Calculated properties

triclinic Zr4Cd2O (space group P-1) by r2SCAN+D3(BJ)-ATM -> near-Fermi-level density of states (DOS, window half-width ≈ 0.4 eV) 0.755 states/eV per atom
monoclinic MgHf4S8 (space group C2/m), neutral Hf vacancy defect (site 1 of 2), 26 atoms per supercell by r2SCAN+SOC -> near-Fermi-level density of states (DOS, window half-width ≈ 0.4 eV) 0.007 states/eV per atom